{"formula": "EuCa2Sn4", "sg": "No. 71", "xc": "PBEsol", "lowest optical phonon at the zone centre (negative if imaginary) [cm⁻¹]": 29.85}
{"formula": "BaAuGa2", "sg": "No. 63", "xc": "PET-OMAD-S (machine-learned potential)", "lowest optical phonon at the zone centre (negative if imaginary) [cm⁻¹]": 50.57}
{"formula": "Mg4Pt3Zn", "sg": "P4/mmm", "xc": "PET-OMat-S (machine-learned potential)", "lowest optical phonon at the zone centre (negative if imaginary) [cm⁻¹]": 61.09}
{"formula": "TaNb2WC4", "sg": "No. 160", "xc": "PET-OMAD-S (machine-learned potential)", "lowest optical phonon at the zone centre (negative if imaginary) [cm⁻¹]": 77.15}
{"formula": "hcp Cd", "case": "P = 4.5 GPa", "xc": "r2SCAN", "lowest optical phonon at the zone centre (negative if imaginary) [cm⁻¹]": 50.30}
{"formula": "Ta7Ni", "sg": "No. 229", "xc": "HSE06", "lowest optical phonon at the zone centre (negative if imaginary) [cm⁻¹]": 59.03}
{"formula": "CuS2F", "sg": "No. 20", "xc": "SevenNet-0 (machine-learned potential)", "lowest optical phonon at the zone centre (negative if imaginary) [cm⁻¹]": -52.68}
{"formula": "Sr4BaO5", "sg": "No. 87", "xc": "MACE-MPA-0 (machine-learned potential)", "lowest optical phonon at the zone centre (negative if imaginary) [cm⁻¹]": 97.26}